Computed values

With r2SCAN meta-GGA, we obtain for L12 TiPd3 in Pm-3m a lowest optical phonon frequency at Γ (imaginary shown as negative) of 138.2 1/cm.
With PBEsol+SOC, we obtain for FeS in P-6m2 (at 12 GPa) (remark: not the ground state) a mean density of states in a window of roughly ±0.2 eV centred on E_F of 0.957 states/eV per atom, a maximum local spin moment of 1.776 μB and a maximum absolute local orbital moment of 0.039 μB. Experiment gives FeS (hexagonal) at ambient pressure an ordered moment of 4 μB (for Fe, neutron diffraction).